the gas-phase reaction MoO2Br2 + SiH3NHSiH3 → MoO2(N(SiH3)2)Br + HBr, second reactant: a molecular model of an imide bridge; surface modeled: silicon nitride / transition-state theory with Eckart tunneling on ωB97M-V//ωB97X-D3(BJ) (remark: not checked against measurements) / log10 of the fraction of collisions leading to reaction at 100 °C (high-pressure limit) -15.9 / log10 of the fraction of collisions leading to reaction at 200 °C (high-pressure limit) -13.9 / log10 of the fraction of collisions leading to reaction at 300 °C (high-pressure limit) -12.5 / log10 of the fraction of collisions leading to reaction at 400 °C (high-pressure limit) -11.5
AlN(0001) with three NH<sub>2</sub> and one NH<sub>3</sub> per four surface Al atoms, reaction N-H* + Ru(acac)2(CO)2 → N-Ru(acac)(CO)2* + Hacac (Ru(acac)2(CO)2 = bis(acetylacetonato)dicarbonylruthenium), supercell area 1.00 nm², p<sub>gas</sub> = 10 Pa / transition-state theory on HSE06-D3(BJ)//r2SCAN+rVV10 (remark: r2SCAN+rVV10 missed its lab check on sticking probabilities; a higher saddle may lie on the way; no saddle was found; the polar slab has an unscreened field) / log10 of the reaction probability per impingement at T = 250 °C -11.9
gas-phase ligand-exchange reaction Co(CH<sub>2</sub>CHCH<sub>2</sub>)(CO)<sub>3</sub> + SiH<sub>2</sub>Cl<sub>2</sub> → CoCl(CO)<sub>3</sub> + SiH<sub>2</sub>ClCH<sub>2</sub>CHCH<sub>2</sub> / transition-state theory with Eckart tunneling on ωB97M-V//ωB97X-D3(BJ) (remark: not checked against measurements; needs a change of spin, so may be far slower) / log10 of the per-collision reaction probability at 100 °C for the triplet pathway in the high-pressure limit -19.3 / log10 of the per-collision reaction probability at 200 °C for the triplet pathway in the high-pressure limit -16.1 / log10 of the per-collision reaction probability at 300 °C for the triplet pathway in the high-pressure limit -14.0 / log10 of the per-collision reaction probability at 400 °C for the triplet pathway in the high-pressure limit -12.5
bare Ru(0001), reaction C2H5S* + H2O → EtSH + OH* at a full inhibitor layer of ethanethiol (bound by EtSH → C2H5S* + ½ H2; 6.3 per nm²), 1.57 nm² cell, gas at 10 Pa / transition-state theory on optB88-vdW//r2SCAN+rVV10 (remark: r2SCAN+rVV10 missed its lab check on layers' densities and losses; no saddle was found) / log10 of the reaction probability per impingement at T = 250 °C -10.9
gas-phase reaction between MoO<sub>2</sub>I<sub>2</sub> and SiCl<sub>2</sub> yielding the insertion product MoO<sub>2</sub>(SiCl<sub>2</sub>I)I / transition-state theory with Eckart tunneling on ωB97M-V//ωB97X-D3(BJ) (remark: this method missed its lab check on rates; a lower saddle may exist; overstated, as the saddle lies below the reactants; may be far slower at low pressure) / log10 of the fraction of collisions leading to reaction at 100 °C (high-pressure limit) 0.0 / log10 of the fraction of collisions leading to reaction at 200 °C (high-pressure limit) -0.1 / log10 of the fraction of collisions leading to reaction at 300 °C (high-pressure limit) -0.6 / log10 of the fraction of collisions leading to reaction at 400 °C (high-pressure limit) -1.4
reaction of WCl<sub>5</sub> with CH<sub>3</sub>OH to form W(CH<sub>3</sub>O)Cl<sub>4</sub> and HCl in the gas phase / transition-state theory with Eckart tunneling on ωB97M-V//ωB97X-D3(BJ) (remark: this method missed its lab check on rates; overstated, as the saddle lies below the reactants; strong spin-orbit coupling is left out) / log10 of the fraction of collisions leading to reaction at 100 °C (high-pressure limit) -3.5 / log10 of the fraction of collisions leading to reaction at 200 °C (high-pressure limit) -3.8 / log10 of the fraction of collisions leading to reaction at 300 °C (high-pressure limit) -3.9 / log10 of the fraction of collisions leading to reaction at 400 °C (high-pressure limit) -4.0
bimolecular gas-phase abstraction step H + Al(CH<sub>3</sub>)<sub>2</sub>Cl → Al(CH<sub>2</sub>)(CH<sub>3</sub>)Cl + H<sub>2</sub> / transition-state theory with Eckart tunneling on ωB97M-V//ωB97X-D3(BJ) / log10 of the fraction of collisions leading to reaction at 100 °C (high-pressure limit) -6.3 / log10 of the fraction of collisions leading to reaction at 200 °C (high-pressure limit) -5.5 / log10 of the fraction of collisions leading to reaction at 300 °C (high-pressure limit) -4.9 / log10 of the fraction of collisions leading to reaction at 400 °C (high-pressure limit) -4.4
gas-phase protolysis Ru(CH3)Cp(CO)2 + N2H4 → Ru(NH2NH)Cp(CO)2 + CH4 / transition-state theory with Eckart tunneling on ωB97M-V//ωB97X-D3(BJ) (remark: this method missed its lab check on rates) / log10 of the fraction of collisions leading to reaction at 100 °C (high-pressure limit) -30.3 / log10 of the fraction of collisions leading to reaction at 200 °C (high-pressure limit) -25.3 / log10 of the fraction of collisions leading to reaction at 300 °C (high-pressure limit) -21.9 / log10 of the fraction of collisions leading to reaction at 400 °C (high-pressure limit) -19.4
amorphous TiO<sub>2</sub> with 4.1×10¹⁴ OH/cm², reaction [C6H6N]* + Ti(NMe2)4 → NMe2* + [C6H6N]Ti(NMe2)3 (Ti(NMe2)4 = tetrakis(dimethylamido)titanium) at a full inhibitor layer of aniline (bound by aniline + OH* → C6H6N* + H2O; 2.7 per nm²), less one molecule per cell,, supercell area 1.46 nm², p<sub>gas</sub> = 10 Pa / transition-state theory on rev-vdW-DF2//r2SCAN+rVV10 (remark: not checked against measurements; no saddle was found; one patch of a glass that a learned potential made; the products lie above the transition state; with estimated vibrations) / log10 of the reaction probability per impingement at T = 250 °C -1.3
gas-phase reaction HfCpCl3 + Si(OH)(OSiH3)3 → Hf(OSi(OSiH3)3)Cl3 + CpH, second reactant: a molecular model of a lone silanol; surface modeled: silica / transition-state theory with Eckart tunneling on ωB97M-V//ωB97X-D3(BJ) (remark: not checked against measurements; another of the model's groups binds in the highest saddle, which may lie too low) / log10 of the fraction of collisions leading to reaction at 100 °C (high-pressure limit) -15.8 / log10 of the fraction of collisions leading to reaction at 200 °C (high-pressure limit) -14.5 / log10 of the fraction of collisions leading to reaction at 300 °C (high-pressure limit) -13.5 / log10 of the fraction of collisions leading to reaction at 400 °C (high-pressure limit) -12.8
the gas-phase reaction MoOF4 + Si(NH2)4 → MoO(NHSi(NH2)3)F3 + HF, second reactant: a molecular model of an amino group; surface modeled: silicon nitride / transition-state theory with Eckart tunneling on ωB97M-V//ωB97X-D3(BJ) (remark: not checked against measurements; part of the path wasn't followed, so the barrier may be higher) / log10 of the fraction of collisions leading to reaction at 100 °C (high-pressure limit) -7.3 / log10 of the fraction of collisions leading to reaction at 200 °C (high-pressure limit) -6.8 / log10 of the fraction of collisions leading to reaction at 300 °C (high-pressure limit) -6.4 / log10 of the fraction of collisions leading to reaction at 400 °C (high-pressure limit) -6.2
amorphous Ta<sub>2</sub>O<sub>5</sub> with 4.7×10¹⁴ OH/cm², reaction O-H* + Ru(EtCp)2 → O-Ru(EtCp)* + EtCpH (Ru(EtCp)2 = bis(ethylcyclopentadienyl)ruthenium) at a full inhibitor layer of acetylacetone (enol) (bound by Hacac + OH* → C5H7O2* + H2O; 3.1 per nm²), supercell area 1.27 nm², p<sub>gas</sub> = 10 Pa / transition-state theory on rev-vdW-DF2//r2SCAN+rVV10 (remark: not checked against measurements; no saddle was found; one patch of a glass that a learned potential made; the products lie above the transition state; the slab has a lower form; with estimated vibrations) / log10 of the reaction probability per impingement at T = 250 °C -17.6
gas-phase abstraction Pt(MeCp)(CH3)3 + CH3 → Pt(cyclo[C(CH2)CHCHCHCH])(CH3)3 + CH4 / transition-state theory with Eckart tunneling on ωB97M-V//ωB97X-D3(BJ) (remark: not checked against measurements) / log10 of the fraction of collisions leading to reaction at 100 °C (high-pressure limit) -9.3 / log10 of the fraction of collisions leading to reaction at 200 °C (high-pressure limit) -8.4 / log10 of the fraction of collisions leading to reaction at 300 °C (high-pressure limit) -7.7 / log10 of the fraction of collisions leading to reaction at 400 °C (high-pressure limit) -7.2
gas-phase reaction Ru(chd)(CO)2 + C6H5OH → RuH(OC6H5)(chd)(CO)2, second reactant: a molecular model of a phenolic hydroxyl; surface modeled: an oxidised carbon mask, or a resist; chd: 1,3-cyclohexadiene / transition-state theory with Eckart tunneling on ωB97M-V//ωB97X-D3(BJ) (remark: not checked against measurements) / log10 of the fraction of collisions leading to reaction at 100 °C (high-pressure limit) -16.4 / log10 of the fraction of collisions leading to reaction at 200 °C (high-pressure limit) -14.5 / log10 of the fraction of collisions leading to reaction at 300 °C (high-pressure limit) -13.2 / log10 of the fraction of collisions leading to reaction at 400 °C (high-pressure limit) -12.3
amorphous HfO<sub>2</sub> with 6.7×10¹⁴ OH/cm², reaction OH* + CF3COOH → O2CCF3* + H2O, supercell area 1.19 nm², p<sub>gas</sub> = 10 Pa / transition-state theory on HSE06-D3(BJ)//r2SCAN+rVV10 (remark: r2SCAN+rVV10 missed its lab check on sticking probabilities; an upper limit; no saddle was found; one patch of a glass that a learned potential made; with estimated vibrations) / log10 of the reaction probability per impingement at T = 250 °C 0.0
gas-phase ligand-exchange reaction SiHCl<sub>3</sub> + SiH<sub>3</sub>N(CH<sub>3</sub>)<sub>2</sub> → SiCl<sub>3</sub>N(CH<sub>3</sub>)<sub>2</sub> + SiH<sub>4</sub> / transition-state theory with Eckart tunneling on ωB97M-V//ωB97X-D3(BJ) (remark: not checked against measurements; part of the path wasn't followed, so the barrier may be higher) / log10 of the fraction of collisions leading to reaction at 100 °C (high-pressure limit) -18.1 / log10 of the fraction of collisions leading to reaction at 200 °C (high-pressure limit) -15.7 / log10 of the fraction of collisions leading to reaction at 300 °C (high-pressure limit) -14.1 / log10 of the fraction of collisions leading to reaction at 400 °C (high-pressure limit) -13.0
gas-phase ligand-exchange reaction TiBr<sub>4</sub> + SiCl<sub>4</sub> → TiBr<sub>3</sub>Cl + SiBrCl<sub>3</sub> / transition-state theory with Eckart tunneling on ωB97M-V//ωB97X-D3(BJ) (remark: not checked against measurements) / log10 of the fraction of collisions leading to reaction at 100 °C (high-pressure limit) -23.2 / log10 of the fraction of collisions leading to reaction at 200 °C (high-pressure limit) -19.4 / log10 of the fraction of collisions leading to reaction at 300 °C (high-pressure limit) -16.8 / log10 of the fraction of collisions leading to reaction at 400 °C (high-pressure limit) -15.1
W(110) (clean surface), reaction SiH2I2 → SiH2I* + I* at a full inhibitor layer of (dimethylamino)trimethylsilane (bound by SiMe3(NMe2) → SiC5H14N* + ½ H2; 2.0 per nm²), less one molecule per cell,, supercell area 1.48 nm², p<sub>gas</sub> = 10 Pa / transition-state theory on r2SCAN+rVV10 (remark: not checked against measurements; an upper limit; with estimated vibrations) / log10 of the reaction probability per impingement at T = 400 °C 0.0
gas-phase reaction WF6 + SiH(NH2)3 → WHF5 + SiF(NH2)3, second reactant: a molecular model of a hydride on nitride; surface modeled: silicon nitride / transition-state theory with Eckart tunneling on ωB97M-V//ωB97X-D3(BJ) (remark: not checked against measurements; part of the path wasn't followed, so the barrier may be higher) / log10 of the fraction of collisions leading to reaction at 100 °C (high-pressure limit) -12.6 / log10 of the fraction of collisions leading to reaction at 200 °C (high-pressure limit) -11.1 / log10 of the fraction of collisions leading to reaction at 300 °C (high-pressure limit) -10.2 / log10 of the fraction of collisions leading to reaction at 400 °C (high-pressure limit) -9.5
gas-phase abstraction pathway from CuI + CH<sub>3</sub> to Cu + CH<sub>3</sub>I / transition-state theory with Eckart tunneling on ωB97M-V//ωB97X-D3(BJ) (remark: not checked against measurements) / log10 of the fraction of collisions leading to reaction at 100 °C (high-pressure limit) -8.7 / log10 of the fraction of collisions leading to reaction at 200 °C (high-pressure limit) -7.6 / log10 of the fraction of collisions leading to reaction at 300 °C (high-pressure limit) -7.0 / log10 of the fraction of collisions leading to reaction at 400 °C (high-pressure limit) -6.5
clean (100) surface of TiN, reaction [C4H10O3P]* + Ru(PhEt)(Et-chd) → [C4H10O3P]Ru(PhEt)* + Et-chd (Ru(PhEt)(Et-chd) = (1-ethyl-1,4-cyclohexadiene)(ethylbenzene)ruthenium) at a full inhibitor layer of butylphosphonic acid (bound by BuPO3H2 → PC4H10O3* + ½ H2; 5.6 per nm²), less one molecule per cell,, supercell area 1.78 nm², p<sub>gas</sub> = 10 Pa / transition-state theory on rev-vdW-DF2//r2SCAN+rVV10 (remark: not checked against measurements; from a constrained structure, not a true saddle; with estimated vibrations) / log10 of the reaction probability per impingement at T = 250 °C -59.4
gas-phase reaction HN(CH3)2 + SiCl(OSiH3)3 → HCl + Si(OSiH3)3(N(CH3)2), second reactant: a molecular model of a chloride; surface modeled: silica / transition-state theory with Eckart tunneling on ωB97M-V//ωB97X-D3(BJ) (remark: not checked against measurements; overstated, as the saddle lies below the reactants) / log10 of the fraction of collisions leading to reaction at 100 °C (high-pressure limit) -8.8 / log10 of the fraction of collisions leading to reaction at 200 °C (high-pressure limit) -8.6 / log10 of the fraction of collisions leading to reaction at 300 °C (high-pressure limit) -8.4 / log10 of the fraction of collisions leading to reaction at 400 °C (high-pressure limit) -8.2
the gas-phase protolysis Mo(CH2CHCH2)Cp(CO)2 + HCOOH → Mo(HCOO)Cp(CO)2 + CH3CHCH2 / transition-state theory with Eckart tunneling on ωB97M-V//ωB97X-D3(BJ) (remark: this method missed its lab check on rates; a lower saddle may exist) / log10 of the fraction of collisions leading to reaction at 100 °C (high-pressure limit) -21.0 / log10 of the fraction of collisions leading to reaction at 200 °C (high-pressure limit) -17.7 / log10 of the fraction of collisions leading to reaction at 300 °C (high-pressure limit) -15.5 / log10 of the fraction of collisions leading to reaction at 400 °C (high-pressure limit) -13.9
bimolecular gas-phase abstraction [Ni(dmap)2] + H → [Ni(CH<sub>3</sub>N(CH<sub>3</sub>)CH<sub>2</sub>C(CH<sub>3</sub>)O)(dmap)] + H<sub>2</sub>, dmap: 1-dimethylamino-2-propoxide / transition-state theory with Eckart tunneling on ωB97M-V//ωB97X-D3(BJ) (remark: not checked against measurements) / log10 of the fraction of collisions leading to reaction at 100 °C (high-pressure limit) -2.5 / log10 of the fraction of collisions leading to reaction at 200 °C (high-pressure limit) -2.3 / log10 of the fraction of collisions leading to reaction at 300 °C (high-pressure limit) -2.2 / log10 of the fraction of collisions leading to reaction at 400 °C (high-pressure limit) -2.1